DFT results

formula & space group & system & functional & remark & result \\
\hline
bismuth tantalum sulfide BiTaS$_4$ & No. 8 & ultrathin sheet, 2 layers thick & PBE+D3(BJ) & doubtful: the cells may differ in a second way, such as a distortion that only some of them made, so their differences needn't come from the stated change & WF 6.18 eV \\
yttrium tantalum niobium oxide Y$_2$TaNbO$_8$ & No. 5 & neutral Nb on the Y site ($\mathrm{Nb_{Y}}$) (site 1 of 2), 24-atom supercell, referenced to the pure elements & PBEsol & - & defect formation enthalpy ΔH$_f$ 5.44 eV \\